DFT results

crystal; symmetry; case; functional; remark; A_iso(²⁹Si) [MHz]; anisotropic HF interaction constant b for ²⁹Si (defined by A∥ = a + 2b) [MHz]
β-silicon nitride; -; Si-site Cr (Cr_Si), charge 0, spin 1, about Cs symmetry, nucleus: Si with 4 N at 1.73 to 1.74 Å, 3.12 Å from the atom with the most spin, mean of 2 alike; PBEsol on HSE06 geometries; the isotropic part lacks core polarization; -12.8; -1.07
silicon (Si); -; lattice vacancy (Va_Si), charge -1, spin 1/2, about C2v symmetry, nucleus: Si with 4 Si at 2.36 to 2.38 Å, 4.05 Å from the atom with the most spin, mean of 2 alike; DD-PBE0 on HSE06 geometries; "not the lowest state that a search found; the ground state is unsure; rough, as it's sensitive to the k-mesh; the isotropic part lacks core polarization"; -21.0; -3.78
4H-silicon carbide; P6₃mc; O–Al defect pair (Oᵢ–Al_Si), 4H polytype, charge 0, spin 1/2, on the quasi-cubic site of Si, about Cs symmetry, nucleus: Si with 1 O at 1.67 Å and 3 C at 1.83 to 1.85 Å, 2.63 Å from the atom with the most spin; r2SCAN on HSE06 geometries; the isotropic part lacks core polarization; -49.5; -3.73
HfSiO4; I41/amd; vacancy of O next to a vacancy of Si, charge -1, spin 1/2, about C1 symmetry, nucleus: Si with 4 O at 1.62 to 1.63 Å, 3.74 Å from the atom with the most spin; PBEsol on HSE06 geometries; "this charge is never the stable one; the isotropic part lacks core polarization"; -27.8; -3.13
alpha-quartz silica; P3₂21; H–P defect pair (Hᵢ–P_Si), charge -1, spin 1/2, about C1 symmetry, nucleus: Si with 4 O at 1.59 to 1.63 Å, 2.97 Å from the atom with the most spin; DD-PBE0 on HSE06 geometries; "this charge is never the stable one; the isotropic part lacks core polarization"; -11.1; -1.49
zinc-blende SiGe; F4̄3m; silicon–germanium divacancy (Va_Si–Va_Ge), an ordered alloy, charge -2, spin 1, about Cs symmetry, nucleus: Si with 3 Ge at 2.47 to 2.62 Å and 2 Si at 2.77 to 2.79 Å, 4.33 Å from the atom with the most spin; PBEsol on HSE06 geometries; "not a gapped ground state in this method; rough, as it's sensitive to the k-mesh; the isotropic part lacks core polarization"; -80.8; -0.37
disilicon dinitride oxide (Si₂N₂O); Cmc2₁; Si-site Fe (Fe_Si), charge -2, spin 2, about C1 symmetry, nucleus: Si with 1 O at 1.56 Å and 3 N at 1.74 to 1.75 Å, 3.13 Å from the atom with the most spin; PBEsol on HSE06 geometries; the isotropic part lacks core polarization; -7.55; -0.61